Calculated properties

Within r2SCAN+rVV10, NaO12Sr4Ta3 (Im-3m) (remark: doubtful) is found to have an orientationally averaged effective hole mass (harmonic average) of 2.735 m_0.